Calculated properties

| Crystal | Space group | Functional | Formation energy per atom [eV per atom] |
|---|---|---|---|
| gallium aluminum nitride (GaAlN$_{2}$) | C2/m | PET-OMAD-S (machine-learned potential) | -0.9 |